r²SCAN+rVV10 predicts that a free-standing (011) film of 8 cation layers cut from monoclinic (P21/c) Hf0.5Zr0.5O2 (Hf and Zr in alternate planes, with 1 × (O replaced by 2 F) on each face per 38 Å² cell) (remark: not checked against measurements) has a ⟨d_bond⟩ in cation layer 1 from the higher-E_vac face of 2.078 Å, a ⟨d_bond⟩ in cation layer 2 from the higher-E_vac face of 2.130 Å, a ⟨d_bond⟩ in cation layer 3 from the higher-E_vac face of 2.131 Å, a ⟨d_bond⟩ in cation layer 4 from the higher-E_vac face of 2.131 Å, a ⟨d_bond⟩ in cation layer 5 from the higher-E_vac face of 2.132 Å and a ⟨d_bond⟩ in cation layer 6 from the higher-E_vac face of 2.130 Å. r²SCAN+rVV10 gives an unsupported (010) nanosheet comprising 3 cationic layers of orthorhombic Pca21-HfO₂ (polar axis: c, adsorbates: none) (remark: not checked against measurements; it may have no barrier to the lower form; only metastable) a ⟨d_bond⟩ in cation layer 1 from the higher-E_vac face of 2.050 Å, a ⟨d_bond⟩ in cation layer 2 from the higher-E_vac face of 2.129 Å and a ⟨d_bond⟩ in cation layer 3 from the higher-E_vac face of 2.073 Å.